First-principles data

In experiments on OsP2 (Pnnm), the optical gap is 1.2 eV (ceramic, 298 K, approximate, sintered sample, diffuse reflectance). With HSE06, we obtain for marcasite-type OsP2 in Pnnm a calculated band gap of 1.44 eV. Calculations on the (11-20) face of hexagonal AgNi in P-6m2 (film 8.1 angstroms in thickness) with r²SCAN yield a calculated band gap of 0.00 eV. Calculations on a sheet of Ge3H (with Br for the outermost H) with PBE+D3(BJ) yield a calculated band gap of 0.20 eV. With HSE06, we obtain for trigonal Al3PAs2 in P3m1 a calculated band gap of 2.11 eV.